First-principles data

r2SCAN0 predicts that ordered Zn₀.₄Hg₀.₆Te [I4̄m2] has a calculated band gap E_g of 1.5 eV.
In the lab, unstrained NiWO4 (wolframite, P2/c) shows a band gap of 2.97 eV. HSE gives wolframite-type nickel tungstate (-1.5% biaxial strain parallel to (100)) (remark: not the ground state) a calculated band gap E_g of 3.6 eV.
Experimentally, Si0.5Ge0.5 (alloy, amorphous) has an optical gap of 1.45 eV (film, hydrogenated a-Si,Ge:H, about 50 at.% Ge, glow discharge, Tauc plot). HSE predicts that SiGe [Imm2] (at 1 GPa) has a calculated band gap E_g of 0.6 eV.
HSE predicts that magnesium cyanamide [R3̄m] (+1% [0001] uniaxial strain) has a calculated band gap E_g of 5.0 eV.
HSE gives CaPbN₂ [I4̄2d] a calculated band gap E_g of 1.3 eV.
Experimentally, unstrained SiO2 (hexagonal, P3121) has a band gap of 8.9 eV (direct). EV93 predicts that α-cristobalite silica (-1% biaxial strain parallel to (100)) has a calculated band gap E_g of 6.0 eV.
HSE gives LuAsS₂ [Cm] a calculated band gap E_g of 1.9 eV.
GW (G₀W₀@PBE) gives ordered Mg₀.₅Hg₀.₅S [P4̄m2] (under 4 GPa pressure) a calculated band gap E_g of 2.2 eV.
sX-LDA gives HfNiBi [F-43m] (+3% biaxial strain in the (110) plane) a calculated band gap E_g of 0.0 eV.
MVS gives ZnSnSbBi [R3m] a calculated band gap E_g of 0.0 eV.
HISS predicts that Cd₂Ge [Fm3̄m] has a calculated band gap E_g of 0.0 eV.
HSE predicts that Y₃Si₂N₃O₄ [I4̄m2] has a calculated band gap E_g of 2.8 eV.